Calculated properties

Crystal & System & Theory & Remark & log₁₀ of the net reaction rate per surface site (s⁻¹) at 150 °C, side reactions ignored & log₁₀ of the net reaction rate per surface site (s⁻¹) at 250 °C, side reactions ignored & log₁₀ of the net reaction rate per surface site (s⁻¹) at 350 °C, side reactions ignored & log₁₀ of the net reaction rate per surface site (s⁻¹) at 450 °C, side reactions ignored \\
\hline
methylated a-SiO$_{2}$ representing SiOCH, with surface densities of 2.8 nm⁻² for Si-CH$_{3}$ and 1.4 nm⁻² for OH & reaction O-H* + AlCl3 → O-AlCl2* + HCl, 1.45 nm² periodic slab, gas held at 10 Pa & transition-state theory on optB88-vdW//r2SCAN+rVV10 & r2SCAN+rVV10 missed its lab check on sticking probabilities; a lower path may exist; one patch of a glass that a learned potential made; the slab may have a lower form & 4.2 & 4.3 & 4.2 & 4.2 \\